First-principles data

## gaseous SiCl3(NiPr2), name: trichloro(diisopropylamino)silane
binary-encounter-Bethe (BEB) theory on G0W0 levels//ωB97X-D3(BJ) results
remark: not checked against measurements
kiz (Maxwellian, Te = 2 eV): 5.7e-16 m³/s
kiz (Maxwellian, Te = 3 eV): 5.3e-15 m³/s
kiz (Maxwellian, Te = 5 eV): 3.9e-14 m³/s
kiz (Maxwellian, Te = 10 eV): 2.2e-13 m³/s

## bare RuO2(110), ordered monolayer of the sulfonic acid C12H26O3S (R-SO3H → RSO3* + H*, R = dodecyl, H* on a surface anion), 2.55 molecules per nm², 1 per cell
rev-vdW-DF2 results
remark: not checked against measurements; r2SCAN+rVV10's magnetism here may be an artefact; without spin, though the layer may be magnetic
reaction energy per molecule relative to the uncoated surface and gas-phase molecules (negative = favorable): -3.96 eV
monolayer formation energy per unit area from the uncoated surface and the gas (negative if favourable): -10.1 eV/nm²

## pentakis(dimethylamino)tantalum on bare titanium (0001), non-dissociative adsorption, θ = 0.84 nm⁻²
r2SCAN+rVV10 results
remark: partly dissociated, with a bond stretched by over 18%; may include a change of the slab's magnetic state; the slab's magnetism is unchecked; the slab's magnetism is probably much exaggerated; at best metastable, as a reacted form is lower in r2SCAN+rVV10; some Bader basins are ill defined
net QTAIM charge of the adsorbate: -2.02 e

## Ta solute at a Σ7 (111) twist boundary in fcc Cu, A = 1.16 nm² per solute
RPBE results
remark: only its sign in r2SCAN was checked against measurements
Rice-Wang strengthening energy per solute atom (positive = strengthening, negative = embrittling), solute left at its as-cleaved site: 0.78 eV